{"formula": "Ga2AuAgTe4", "sg": "I-4", "xc": "r2SCAN+rVV10", "rms displacement along one axis at 298 K (Ag) [Å]": 0.173, "rms displacement along one axis at 298 K (Au) [Å]": 0.199, "rms displacement along one axis at 298 K (Ga) [Å]": 0.122, "rms displacement along one axis at 298 K (Te) [Å]": 0.126}
{"formula": "Er2CuS2O14Te2", "sg": "P-1", "xc": "DFT (r2SCAN)", "rms displacement along one axis at 298 K (Er) [Å]": 0.077, "rms displacement along one axis at 298 K (Cu) [Å]": 0.083, "rms displacement along one axis at 298 K (Te) [Å]": 0.078, "rms displacement along one axis at 298 K (S) [Å]": 0.079, "rms displacement along one axis at 298 K (O) [Å]": 0.103}
{"formula": "CuZr2S4", "sg": "Fd-3m", "xc": "DFT (r2SCAN)", "rms displacement along one axis at 298 K (Cu) [Å]": 0.103, "rms displacement along one axis at 298 K (Zr) [Å]": 0.091, "rms displacement along one axis at 298 K (S) [Å]": 0.087}
{"formula": "BaSr2Ge3O9", "sg": "P-1", "xc": "DFT (r2SCAN)", "rms displacement along one axis at 298 K (Ba) [Å]": 0.108, "rms displacement along one axis at 298 K (Sr) [Å]": 0.090, "rms displacement along one axis at 298 K (Ge) [Å]": 0.080, "rms displacement along one axis at 298 K (O) [Å]": 0.104}
{"formula": "CuMgSe2O8", "sg": "P2_1/c", "xc": "DFT (r2SCAN)", "rms displacement along one axis at 298 K (Cu) [Å]": 0.098, "rms displacement along one axis at 298 K (Mg) [Å]": 0.087, "rms displacement along one axis at 298 K (Se) [Å]": 0.075, "rms displacement along one axis at 298 K (O) [Å]": 0.102}
{"formula": "Rb3PS4 (rubidium tetrathiophosphate)", "sg": "Pnma", "xc": "r2SCAN+rVV10", "rms displacement along one axis at 298 K (Rb) [Å]": 0.173, "rms displacement along one axis at 298 K (P) [Å]": 0.124, "rms displacement along one axis at 298 K (S) [Å]": 0.151}
{"formula": "NbS (niobium(II) sulfide)", "sg": "P-6m2", "xc": "DFT (r2SCAN)", "rms displacement along one axis at 298 K (Nb) [Å]": 0.059, "rms displacement along one axis at 298 K (S) [Å]": 0.062}
{"formula": "YMnSi", "sg": "P4/nmm", "xc": "DFT (r2SCAN)", "rms displacement along one axis at 298 K (Y) [Å]": 0.072, "rms displacement along one axis at 298 K (Mn) [Å]": 0.076, "rms displacement along one axis at 298 K (Si) [Å]": 0.077}
{"formula": "MnCu2GeS4", "sg": "I-42m", "xc": "DFT (r2SCAN)", "rms displacement along one axis at 298 K (Cu) [Å]": 0.125, "rms displacement along one axis at 298 K (Mn) [Å]": 0.112, "rms displacement along one axis at 298 K (Ge) [Å]": 0.088, "rms displacement along one axis at 298 K (S) [Å]": 0.097}
{"formula": "V4Ti2O9", "sg": "P-3c1", "xc": "r2SCAN+U", "rms displacement along one axis at 298 K (Ti) [Å]": 0.061, "rms displacement along one axis at 298 K (V) [Å]": 0.058, "rms displacement along one axis at 298 K (O) [Å]": 0.069}
{"formula": "α-diboron trioxide", "sg": "P3_121", "xc": "DFT (r2SCAN)", "rms displacement along one axis at 298 K (B) [Å]": 0.081, "rms displacement along one axis at 298 K (O) [Å]": 0.090}
{"formula": "Gd2ZnS2O14Te2", "sg": "P-1", "xc": "DFT (r2SCAN)", "rms displacement along one axis at 298 K (Gd) [Å]": 0.082, "rms displacement along one axis at 298 K (Zn) [Å]": 0.093, "rms displacement along one axis at 298 K (Te) [Å]": 0.085, "rms displacement along one axis at 298 K (S) [Å]": 0.087, "rms displacement along one axis at 298 K (O) [Å]": 0.111}